Compound	Case	Method	Remark	Result
loss of one H atom from adsorbed CH₃CHCH₃ to the surface, forming CH₃CCH₃* and H*, on Si-terminated TiSi₂ (C54) (111)	-	harmonic transition-state theory on RPBE//rev-vdW-DF2	-	log10 of the forward rate constant in s⁻¹ at 200 °C 3.0; log10 of the forward rate constant in s⁻¹ at 300 °C 4.7; log10 of the forward rate constant in s⁻¹ at 400 °C 5.9; log10 of the reverse rate coefficient in s⁻¹ per surface site at 300 °C, for unit coverages of the reacting species 10.9
amorphous 3:2:1 indium-gallium-zinc oxide	Zn atom (bonded to 5 O; 3.95 Å from the defect) at an O vacancy (charge +2; the missing O was bonded to 4 In; nearest metals In at 2.4 Å, In at 2.6 Å, In at 2.6 Å, In at 2.7 Å and Ga at 3.8 Å)	DFT-r2SCAN	not checked against measurements; a learned potential made the glass; without the cell's charged background, about 0.2 eV higher per unit of positive charge; with the core hole its sign may differ	initial-state contribution to the Zn 1s binding energy shift from the average over Zn atoms in the defect-free film -0.32 eV; initial-state ΔBE(Zn 1s) vs. the same atom without the defect 0.04 eV
bulk antipolar orthorhombic (Pbca) ZrO2	-	PBEsol on r2SCAN+rVV10 geometries	not checked against measurements	energy above the bulk monoclinic (P21/c) polymorph 41.0 meV per cation
Σ55 (9-52)[11-2] symmetric tilt grain boundary in bcc Ta	-	LAK + Landauer transport	the same calculation in r2SCAN missed its lab check; may depend on the cell's size	resistance-area product 1.26 fΩ m²; average reflection probability R 67.4 %; Landauer conductance per unit area 0.5372 ×10¹⁵ S/m²